{"formula": "Cu solute atom at the [001] symmetric tilt Σ5 (310) grain boundary in face-centred cubic Rh", "case": "substituting for Rh 1.8 Å from the boundary plane, one solute atom per 0.91 nm²", "xc": "r2SCAN meta-GGA", "remark": "this method missed its lab check", "segregation energy from a substitutional site in bulk Rh (negative if bound) [eV]": -0.17}